Computed values

Task: estimate the PBEsol+D3(BJ) result for Sn4S2Te5Se in Pm (remark: doubtful: it includes the strain energy of another functional's geometry).
Answer: energy of mixing ΔE_mix (reference states: Sn2SSe3 and Sn2STe3, both in space group P2/m) 2.806 meV atom⁻¹